DFT results

ZrS2 (zirconium disulphide), 2D slab by PBE => valence band maximum below the vacuum level 6.46 eV
Bi2InSbTe6, 2D slab by PBEsol+D3 (remark: doubtful) => valence band maximum below the vacuum level 5.18 eV
As2Te3 (diarsenic tritelluride), 2D slab, -0.75% uniaxial strain along the shortest lattice vector by PBEsol+D3(BJ) => valence band maximum below the vacuum level 4.70 eV
NiPtO4, sheet, +4% biaxial strain in its plane by r2SCAN => valence band maximum below the vacuum level 7.65 eV
Pb3GeSe4, 2D slab by PBEsol (remark: doubtful) => valence band maximum below the vacuum level 3.89 eV
NbSeI2, 2D slab by PBEsol => valence band maximum below the vacuum level 5.21 eV
InGaS2, sheet by HSE06@PBE (remark: doubtful) => valence band maximum below the vacuum level 7.00 eV
GeSb2Te4 (GST-124), 2D slab by PBE (remark: doubtful) => valence band maximum below the vacuum level 4.58 eV
Ga4SeS3, 2D slab, uniaxial strain of -0.8% in the sheet plane, transverse to the shortest primitive vector by r2SCAN (remark: doubtful) => valence band maximum below the vacuum level 6.37 eV
MoO3 (molybdic anhydride), 2D slab, both in-plane lattice constants changed by +2% by TPSS => valence band maximum below the vacuum level 8.65 eV
SnS2 (stannic sulfide), 2D slab by PBEsol => valence band maximum below the vacuum level 6.73 eV
WMoS4, 2D slab, uniaxial strain of +1.5% in the sheet plane, transverse to the shortest primitive vector by PBEsol => valence band maximum below the vacuum level 5.85 eV